First-principles data

| Formula | Symmetry | System | Functional | Result |
|---|---|---|---|---|
| CaPtGa | Pnma | (100) surface, ending in Ca over Ga | r2SCAN | work function 2.5 eV |
| LaF3 | P63/mmc | (10-11) surface, ending in F over 2 F | r2SCAN | outer atoms move out from slab middle (F) -0.27 Å |